Computed values

NaCl-type CaSe by DFT-PBEsol → Poisson's ratio ν_H in the Hill approximation 0.227, aggregate compressional wave velocity V_P 5.021 km/s, polycrystalline transverse sound velocity 2.984 km/s, Debye temperature derived from elastic moduli 335.2 K
Ta2NbIn (P4/mmm) by DFT-PBEsol → Poisson's ratio ν_H in the Hill approximation 0.301, aggregate compressional wave velocity V_P 4.520 km/s, polycrystalline transverse sound velocity 2.409 km/s, Debye temperature derived from elastic moduli 303.6 K
LuZrF6 (Fm-3m) by DFT-PBEsol → Poisson's ratio ν_H in the Hill approximation 0.361
Sr2AuAs (Fm-3m) by DFT (r2SCAN) → Poisson's ratio ν_H in the Hill approximation 0.248, aggregate compressional wave velocity V_P 3.548 km/s, polycrystalline transverse sound velocity 2.055 km/s, Debye temperature derived from elastic moduli 224.7 K
Nb2W3Al (R-3m) by DFT-PBEsol → Poisson's ratio ν_H in the Hill approximation 0.309, aggregate compressional wave velocity V_P 5.361 km/s, polycrystalline transverse sound velocity 2.819 km/s, Debye temperature derived from elastic moduli 367.7 K
ReRh2 (Immm) by DFT-PBEsol → Poisson's ratio ν_H in the Hill approximation 0.261, aggregate compressional wave velocity V_P 6.149 km/s, polycrystalline transverse sound velocity 3.498 km/s, Debye temperature derived from elastic moduli 483.2 K
YZrAl4 (F-43m) by DFT (r2SCAN) → Poisson's ratio ν_H in the Hill approximation 0.171, aggregate compressional wave velocity V_P 7.161 km/s, polycrystalline transverse sound velocity 4.512 km/s, Debye temperature derived from elastic moduli 555.8 K
Ag3BiSe4 (P-43m) by AM05 → Poisson's ratio ν_H in the Hill approximation 0.437, aggregate compressional wave velocity V_P 3.075 km/s, polycrystalline transverse sound velocity 1.030 km/s, Debye temperature derived from elastic moduli 114.2 K